Simulation summary

| crystal | symmetry | theory | remark | heat of formation [eV atom⁻¹] |
|---|---|---|---|---|
| PbNaSb | P6_3mc, #186 | RPA@r2SCAN | - | -0.27 |
| Ni9CrSc2 | P4/mmm, #123 | vdW-DF2 | doubtful: it includes the strain energy of another functional's geometry | -0.27 |
| Mg3InTe4 | Cmmm | PBEsol | - | -0.67 |
| Ag4Bi | C2/m | r2SCAN | - | 0.08 |